First-principles data

CrMnZn (Imm2) / DFT-r2SCAN / L* (CIELAB colour) 74 / redness (a*) 2 / b* value -5 / CIELAB chroma C* 6